First-principles data

NaMgGaF6 in No. 163 | r2SCAN | volume 12.3 A^3/atom
WNi4Ru in F-43m | r2SCAN | intraband plasma frequency 3.00 eV | root mean square (RMS) electron velocity on the Fermi surface 3.04 ×10⁵ m/s | electrical resistivity times electron MFP 19.0 ×10⁻¹⁶ Ω m² | current spin polarisation P 80 %
Cs2AgNpI6 in No. 164 | r2SCAN+U | Np-site μ_spin magnitude (incl. SOC) 3.72 μ_B | net spin magnetisation including spin-orbit coupling 3.88 μB per formula unit
V2WRh9 in P4/mmm | r2SCAN | mean atoms-in-molecules (AIM) basin volume for V 9.2 Å³ | mean atoms-in-molecules (AIM) basin volume for W 12.9 Å³ | mean atoms-in-molecules (AIM) basin volume for Rh 14.7 Å³
CmTaO4 in No. 15 | r2SCAN | net magnetisation 0.00 μB per formula unit
TmPtP in No. 187 | r2SCAN | imaginary dielectric function ε2 (interband only) at 3 eV 8.3 | imaginary dielectric function ε2 (interband only) at 5 eV 9.6
Hf3Co2Au in P4/mmm | r2SCAN | Co-site μ_spin magnitude (incl. SOC) 1.52 μ_B
LiCrF4 in No. 14 | r2SCAN+U | mean atoms-in-molecules (AIM) basin volume for Li 3.0 Å³ | mean atoms-in-molecules (AIM) basin volume for Cr 7.5 Å³ | mean atoms-in-molecules (AIM) basin volume for F 13.2 Å³
HfPd7As2 in No. 139 | r2SCAN | rigidity modulus 43.3 GPa | elastic modulus (E) 119 GPa | Poisson ratio (ν) 0.38 | crystallographic density Dx 10.9 g/cm3 | bulk modulus (K) 162 GPa | universal anisotropy index A^U 0.88
Li2UBr6 in No. 12 | r2SCAN+U | volume 30.2 A^3/atom
La2Bi2TeSe in No. 99 | r2SCAN+rVV10 | per-atom electron population of the occupied La(5d) states 1.9 | per-atom electron population of the occupied La(4f) states 0.2 | EF-referenced center of mass of the occupied La 4f partial DOS -1.51 eV | per-atom electron population of the occupied Bi(6s) states 1.7 | EF-referenced center of mass of the occupied Bi 6s partial DOS -10.60 eV | per-atom electron population of the occupied Bi(6p) states 3.3
Rb2PmPuTe4 in P2/m | r2SCAN+rVV10 | electron effective mass me* at 4° from a 4.9 m₀ | electron effective mass along the b axis 22 m₀ | effective mass of electrons at an angle of 4° to the normal of the ab plane 40 m₀